## Cs2PbSnI4Br2 in Pmmm
PBEsol results
remark: doubtful: the cell and its end members may not have kept one structure
mixing enthalpy with respect to P4/mmm Cs$_2$PbSnBr$_6$ and P4/mmm Cs$_2$PbSnI$_6$: 16.02 meV atom⁻¹